DFT results

With PBEsol, we obtain for a neutral W vacancy (next to 8 W) in NbW4Mo (P3m1) (36-atom cell, from the pure elements) a ΔE_f of 4.29 eV.
With PET-OMAD-S (machine-learned potential), we obtain for MgZn3W4N8 (No. 12) a bulk elastic modulus of 267 GPa.
Calculations on Sc5P4O (I4) with PBEsol yield an electronic DOS in a window of about ±0.4 eV centered on the Fermi energy of 0.207 states/eV per atom.
With r²SCAN+D3(BJ), we obtain for a 2D form of ZrGeSSe3 (No. 36) (1 monolayer) a formation energy of -0.89 eV atom⁻¹.
With SCAN+rVV10, we obtain for a (100)-oriented film of HgTlCl (film thickness ~9 Å, plane indexed on the ordered lattice) an ionization potential of 5.48 eV.
With SG4, we obtain for the (110) surface of LaGa4Al (Cmcm) (4.3 Å film) an electronic DOS in a window of about ±0.2 eV centered on the Fermi energy of 0.505 states/eV per atom.
Calculations on K2CuNiF6 (No. 139) with SCAN+rVV10 yield a max. atomic spin moment m_s of 1.766 μB.
Calculations on hafnium replacing uranium (Hf_U) in U3O8 (triuranium octaoxide) (No. 189) (with 11.1% hafnium) with PBEsol yield a net μ_spin per cell of 4 μB and a max. atomic spin moment m_s of 0.448 μB.
Calculations on the (11-20) surface of SrPtGa (P-6m2) (8.6 Å film) with HSE06 (remark: doubtful: it includes the strain energy of another functional's geometry) yield a γ_surf of 0.82 J m⁻².
Calculations on the (110) surface of MgAg8Sn2 (C2/m) (11.8 Å film) with HSE12s yield a calculated band gap of 0.00 eV.
With HSE06, we obtain for the YFeIrSi2(100) surface (No. 119) (6.0 Å thick) a WF of 4.19 eV.
Measurements on B (phase not stated) find a work function of 4.6 eV (mean of literature values, surface cleanliness less certain). With PBEsol, we obtain for the α-rhombohedral boron(10-11) surface (8.0 Å thick) a WF of 4.81 eV.
With PBEsol+DMFT, we obtain for Mo substituting for Ge in Fe2CoGe (F-43m) (25% Mo) a largest lasting magnetic moment of any d shell in the paramagnetic regime of 2.538 μB and a max. instantaneous d moment of 2.729 μB.
With HSE06, we obtain for the Al5As2Sb3(010) surface (No. 8) (6.3 Å thick) a calculated lowest direct bandgap of 0.950 eV.
Calculations on a neutral vacancy on the selenium sublattice (V_Se) (site 1 of 4) in CdZnSSe (No. 156) (48-atom cell, μ_i = μ_i(pure element)) with r2SCAN yield a ΔE_f of 2.31 eV.
Calculations on the Cd2Zn3S2Se3(11-20) surface (No. 160) (8.0 Å thick) with r²SCAN+D4 yield a γ_surf of 0.47 J m⁻².
Calculations on the AgHg2AlSe4(100) surface (No. 121) (12.0 Å thick) with PBEsol+D3 yield an ionization potential of 5.80 eV.
Calculations on the YAg2Al2(110) surface (No. 129) (6.4 Å thick) with r2SCAN (remark: doubtful) yield an electronic DOS in a window of about ±0.2 eV centered on the Fermi energy of 0.634 states/eV per atom.
Calculations on the (0001) surface of Ni2Se3 (R-3c) (10.4 Å film) with PBEsol yield a calculated band gap of 0.00 eV.
Calculations on the Fr2AsOF5(100) surface (No. 107) (9.5 Å thick) with PBEsol (remark: doubtful: the cell isn't fully relaxed) yield an EA of 2.77 eV.
Calculations on antimony replacing arsenic (Sb_As) (site 4 of 4) in InGa6As7 (No. 44) (1 of 14 replaced) with r2SCAN yield a lattice parameter along the a axis of 4.074 Å, a b-axis lattice constant of 28.52 Å, a lattice parameter c of 5.763 Å, an average distance from the dopant site to its 4 nearest neighbors of 2.608 Å and a lattice volume change on a per-atom basis of 1.750 %.
Calculations on the V2MoMn(110) surface (No. 225) (6.2 Å thick) with optB86b-vdW yield an electronic DOS in a window of about ±0.2 eV centered on the Fermi energy of 1.182 states/eV per atom, a spin polarization near the Fermi level of -12.89 % and a max. atomic spin moment m_s of 1.499 μB.
With PET-MAD-S 1.6 (machine-learned potential), we obtain for Ca3ZnN (No. 221) an isotropic shear modulus μ (Hill approximation) of 28.47 GPa, an aggregate Young's modulus Y (VRH) of 70.87 GPa, a second-order elastic constant C11 of 90.65 GPa, a second-order elastic constant C12 of 24.04 GPa, a second-order elastic constant C44 of 25.64 GPa and a ν_H of 0.244.
With HSE06, we obtain for Mg4SbAsN (No. 63) an electronic DOS in a window of about ±0.4 eV centered on the Fermi energy of 0.360 states/eV per atom.